At the DFT-HSE06 level, PbSb2O6 (space group P-31m, trigonal) (wavelength: 254) shows a HSE06 refractive index at 254 nm of 2.41 and a HSE06 birefringence at 254 nm of 0.229.